CaGaGe in P63/mmc; PBEsol; phonon contribution to the resistivity at T = 300 K along the best-conducting axis: 57.37 μΩ·cm; resistivity anisotropy ρ_max/ρ_min: 1.25; phonon-limited electrical resistivity at 77 K from the Ziman formula: 10.93 μΩ·cm; phonon-limited TCR at 300 K: 0.355 % per K; Drude transport lifetime τtr at T = 300 K: 14.3 fs; Drude plasma frequency ωp from PBEsol: 2.36 eV
InV2Cl6 in P-31m; r²SCAN; V/N: 26.2 Å3/atom
CuPN2 in I-42d; r²SCAN+rVV10 with the gap of HSE06, with independent particles; k_film(193 nm): 0.94; film n at 193 nm: 2.62
TlSc(SO4)2 in P-3m1; r²SCAN+rVV10; density ρ: 3.96 g/cm3; formation energy with respect to competing phases: 12 meV atom⁻¹; energy of cohesion: 4.99 eV atom⁻¹
LiPd in P-6m2; r²SCAN, harmonic; r2SCAN wavenumber of the lowest Γ-point optical phonon (negative when imaginary): 190 cm^-1; r2SCAN wavenumber of the highest optical mode at Γ excluding the non-analytical term: 397 cm^-1; minimum r2SCAN phonon frequency at cell-doubling zone-boundary points (negative if imaginary): 49 cm^-1; frequency of the leading phonon instability in r²SCAN (negative, 0 if no mode is unstable): 0 cm^-1; maximum phonon frequency (r2SCAN): 458 cm^-1; r²SCAN mean phonon frequency: 231 cm^-1
CuCoBr4 in I-4; r²SCAN; shear modulus: 6 GPa; Young's modulus: 15 GPa
Na3PO4 (sodium orthophosphate) in Pmn2_1; r²SCAN+rVV10; theoretical direct band gap: 4.59 eV
LaO4Y in Cm; Boltzmann equation in the hybrid HSE06; coherence (tunnelling) conductivity normalised to total κL at 300 K (HSE06 + BTE): 2.71 %; ratio of maximum to minimum directional lattice thermal conductivity at 300 K from the Boltzmann transport equation with HSE06: 1.38; lattice thermal conductivity along the least conductive direction at 300 K (BTE, HSE06): 5.99 W/m-K; average fractional linewidth Γ/ω at T = 300 K from the HSE06 phonon BTE: 2.14 %; κl,avg (HSE06, T = 300 K): 7.4 W/m-K
CaTi2O5 in Pmmn; HSE06; theoretical band-gap energy: 4.91 eV
In5S5Cl in P21/m; HSE06 with spin-orbit coupling where it matters, at 300 K; HSE06 hole DOS mass: 1.70 m_e
Mg3O12Si4 (010) in Cc; r²SCAN+rVV10 (remark: perhaps lowered by a distortion); γ_surf: 1.38 J m-2
Ag3NO3Se in R3c; r²SCAN+rVV10; shear modulus: 11 GPa; Young's modulus: 31 GPa